compound  system  functional  remark  result
three-step thermal ALD of Ni on the Ni(111) surface with sequential NiCl2, O2 and CH3OH exposures  doses: 10 Pa for 2 s then 100 Pa for 10 s then 100 Pa for 10 s, with 5 s purges  a mean-field microkinetic model on rev-vdW-DF2 (worse than guessing on published processes)  this model missed its lab check; growth may be false or begin too cold, as the functionals may put it too far downhill; may miss an oxide, with no Hubbard U; saturation is unsure, as dense layers rebuild the surface; by-products leave only because the model's crowding weakens their binding; unlimited, CVD-like growth from an endless supply of gas, with solid NiO favoured  net GPC (Ni, 400 °C) 0.54 atoms/nm²
bare Pd(111)  surface Pd atom (bonded to H and 9 Pd, and to Si of the adsorbate; 0.1 Å above the adsorbate-free surface's top heavy atom; one of 6 alike) beside reacted trisilylamine (split into H6NSi3 (on Pd) and 3 × H (on Pd)), coverage 0.95 per nm²  PBEsol ΔSCF on r2SCAN+rVV10 geometries  its lab check passed, but had no case like this; other products may be lower  Pd 3d5/2 core-level binding energy relative to E_F (calibrated against one experimental peak) 335.85 eV; palladium 3d5/2 core-electron binding energy shift (ΔCEBE) from the same level in the substrate 0.77 eV
Al(CH3CH(CH2)CH3)2(dmap) adsorbed on Al/Cu-terminated θ-CuAl2(101)  dmap: 1-dimethylamino-2-propoxide  rev-vdW-DF2  -  shortest O–Al bond length between adsorbate and surface 1.90 Å; maximum Al–C bond distance in the adsorbate 1.99 Å; d_max(C-C) within the adsorbate 1.55 Å; Al–O bond length in the adsorbate 1.88 Å; C–O bond length in the adsorbate 1.47 Å; Al–N bond length in the adsorbate 2.06 Å
the second intermediate in the aqueous cleavage of the Si-O bond of SiF3-OSi(OH)3 (a cluster model of SiO2) by water  6 further explicit waters, in pure water, associative path; at this point: adduct  B3LYP-D4/C-PCM  -  Si-O bond distance (bond to the leaving group) 1.646 Å